## otherwise H-covered Si0.75Ge0.25(001)-2×1, strained to the lattice of Si (−1.0%), reaction Ge2H6(g) → GeH3* + GeH3* (dissociative adsorption) at the two atoms of one dimer (bare Ge and bare Ge), 2.36 nm² cell
RPBE//r2SCAN+rVV10 results
remark: r2SCAN+rVV10 missed its lab check on barriers; one random arrangement of the alloy
forward reaction barrier from the adsorbed state: 0.74 eV
TS energy vs. separated reactants: 1.00 eV
effective energy barrier (largest climb from any state to any later state on the path): 1.00 eV

## bare (110) face of molybdenum, bis(ethylcyclopentadienyl)ruthenium adsorbed on a full inhibitor layer of butanal (bound by butanal → C4H7O* + ½ H2; 5.9 per nm²), less one molecule per cell,, lateral cell area: 1.54 nm²
r2SCAN+rVV10 results
shortest intermolecular H···H contact (molecule to inhibitor): 2.15 Å
height of the precursor Ru atom above the topmost heavy atom of the undisturbed layer: 1.8 Å
net Bader charge on the adsorbed molecule: 0.01 e

## the gas-phase dissociative electron attachment e⁻ + WH4 → WH3⁻ + H
ωB97M-V//ωB97X-D3(BJ) results
remark: not checked against measurements
0 K thermochemical threshold energy: 2.08 eV

## gas-phase dissociative ionization e⁻ + Mo(cod)(CO) → Mo(cod)⁺ + CO + 2 e⁻, cod: 1,5-cyclooctadiene
r2SCAN-D4//ωB97X-D3(BJ) results
remark: not checked against measurements; a ground state's spin is unsure
0 K thermochemical threshold energy: 7.94 eV

## clean Si(100)-p(2×2) with buckled dimers, C atom (in C2H6Pt; bonded to 3 H and Pt; one of 2 alike) of reacted Pt(MeCp)Me3 (split into C8H13Pt (on Si) and CH3 (on Si)), adsorbed at an areal density of 0.85/nm²
PBEsol ΔSCF on r2SCAN+rVV10 geometries results
remark: not checked against measurements; other products may be lower
core-level C 1s binding-energy shift (relative to C bonded to 3 H and Pt in gaseous Pt(MeCp)Me3): -0.64 eV

## Fe grown pseudomorphically on Rh(110)
PBEsol results
remark: the same calculation in r2SCAN+rVV10 missed its lab check on wetting
formation energy per atom of monolayer 1 relative to the unstrained bulk metal (negative = wetting): -0.17 eV
formation energy per atom of monolayer 2 relative to the unstrained bulk metal: 0.39 eV
formation energy per atom of monolayer 3 relative to the unstrained bulk metal: 0.03 eV
γ(1 ML/substrate) − γ(bare substrate), with μ$_{metal}$ = E$_{bulk}$: -0.27 J m⁻²
E$_{b}$ per atom at 1 ML vs. free atoms (positive = bound): 5.83 eV
energy of the substrate-capped first monolayer relative to the uncapped overlayer, per film atom: 0.14 eV

## α-zinc diphosphide
RPBE//rev-vdW-DF2 results
remark: not checked against measurements
formation free energy at 200 °C with harmonic phonons, referenced to solid Zn and black phosphorus: -0.275 eV atom⁻¹
formation free energy at 300 °C with harmonic phonons, referenced to solid Zn and black phosphorus: -0.270 eV atom⁻¹
formation free energy at 400 °C with harmonic phonons, referenced to solid Zn and black phosphorus: -0.265 eV atom⁻¹

## reaction tmm* + O* → CH2C(CH)CH2* + OH* on Ru(10-15), tmm: trimethylenemethane
RPBE//rev-vdW-DF2 results
activation barrier with respect to the separately adsorbed reactants: 1.96 eV

## elementary step RuH(PF$_{3}$)$_{3}$* + * → Ru(PF$_{3}$)$_{3}$* + H* on RuAl(100) with Al termination
harmonic transition-state theory on optB88-vdW//rev-vdW-DF2 results
remark: the same calculation in rev-vdW-DF2 missed its lab check on barriers
log10(k$_{f}$/s⁻¹) at 200 °C: 6.9
log10(k$_{f}$/s⁻¹) at 300 °C: 8.0
log10(k$_{f}$/s⁻¹) at 400 °C: 8.8
log₁₀(k_−1/s⁻¹), reverse step, per site with θ = 1 for each reacting adsorbate, T = 300 °C: 2.5

## cubic copper (No. 225), cleavage along a (111) plane doped with Zr at Cu sites, 4.52 Zr atoms/nm² (1 per 4 primitive surface cells), charge-neutral supercell, cleaved between atomic layers 2.06 Å apart
RPBE on rescaled r2SCAN geometries results
remark: not checked against measurements
change in work of separation per Zr solute atom vs. the undoped crystal, without surface relaxation: -0.14 eV
rigid-block cohesive strength estimated at the separation of maximum traction in r2SCAN: 16.2 GPa
relative shift of the maximum traction from the pure-crystal value, estimated at the opening of maximum traction in r2SCAN: -6.8 %

## MoP4 (C2/c)
RPBE//rev-vdW-DF2 results
remark: not checked against measurements
formation energy (from solid Mo and black phosphorus): -0.35 eV atom⁻¹

## low-density amorphous InGaZnO$_{4}$ (4.75 g/cm³), Zn atom (bonded to 4 O; 3.93 Å from the defect) at an O vacancy holding two H (charge 0; as two H on metals; the missing O was bonded to 2 In and 1 Ga; nearest metals Ga at 1.9 Å, In at 2.3 Å, In at 2.3 Å, In at 3.5 Å and Zn at 4.0 Å)
HSE06 on r2SCAN geometries results
remark: such values missed their lab check; a learned potential made the glass
⁶⁷Zn C_Q: 28.2 MHz

## Ru2Al3 (I4/mmm), Al vacancy, site of multiplicity 2 and symmetry 4/mmm
r2SCAN + dilute-defect thermodynamics with r2SCAN vibrations results
remark: this method missed its lab check on diffusion in compounds; uses lower magnetic states in which it wasn't relaxed
base-10 logarithm of the equilibrium number of defects per lattice site at 400 °C in the stoichiometric compound: -27.3
log₁₀ of the thermal-equilibrium defect concentration per lattice site at 400 °C for an 0.2 at.% Al excess: -32.0
log₁₀ of the thermal-equilibrium defect concentration per lattice site at 400 °C for an 0.2 at.% Ru excess: -22.7

## orthorhombic dinickel silicide (No. 62), (012) surface, outer planes as cut: Ni/Ni/Ni/Ni at depths of 0.0/0.1/0.5/0.6 Å, axes: 5.0 × 3.7 × 7.0 Å
rev-vdW-DF2 results
remark: not checked against measurements
E$_{surf}$ (at mid-range chemical potentials): 2.53 J m⁻²
E$_{surf}$ (Si-poor limit): 2.40 J m⁻²
E$_{surf}$ (Si-rich limit): 2.66 J m⁻²

## gas-phase reaction InCl3 + H2S → InCl2(SH) + HCl
transition-state theory on PBE0-D3(BJ) results
remark: not checked against measurements; the saddle lies below the separated products; the barrier from the reactants' complex may be much higher
log10 of the rate per molecule in s⁻¹ at a co-reactant partial pressure of 100 Pa and 200 °C: 4.1
log10 of the rate per molecule in s⁻¹ at a co-reactant partial pressure of 100 Pa and 300 °C: 3.9
log10 of the rate per molecule in s⁻¹ at a co-reactant partial pressure of 100 Pa and 400 °C: 3.7

## amorphous GaZnO_x (Ga/Zn = 5/1), H atom (neighbours Ga at 1.55 Å (which has 3 O), Ga at 2.18 Å (3 O); nearest O at 2.46 and 2.74 Å) at an O vacancy holding one H (charge 0; as H on metal; the missing O was bonded to 3 Ga; nearest metals Ga at 1.7 Å, Ga at 1.8 Å, Ga at 2.0 Å, Ga at 3.2 Å and Ga at 3.5 Å)
LAK on r2SCAN geometries results
remark: a learned potential made the glass; this form is never the stable one in HSE06
l = 0 component of the spin population in the atom's PAW augmentation sphere: 0.028 electrons